C6H8Br2Cl4N4Pd (C2/c) by HSE06 hybrid DFT -> calculated VBM–CBM gap 3.3 eV
Bi2Ag3K3 (R-3m) by r2SCAN+rVV10 -> calculated VBM–CBM gap 1.2 eV
Pt3Pd13 (Amm2) by HSE06 hybrid DFT -> calculated VBM–CBM gap 0.0 eV
CoF2 (Fm-3m) by HSE06 hybrid DFT -> calculated VBM–CBM gap 5.7 eV
AuKS2 (P4/mbm) by HSE06 hybrid DFT -> calculated VBM–CBM gap 2.0 eV
Np3CsO9 (P6/mmm) by HSE06 hybrid DFT -> calculated VBM–CBM gap 2.4 eV
CaCrO4 (I41/amd) by GW (G₀W₀@r2SCAN) -> calculated VBM–CBM gap 4.7 eV
PdNbI6 (C2/m) by r2SCAN+rVV10 -> calculated VBM–CBM gap 0.6 eV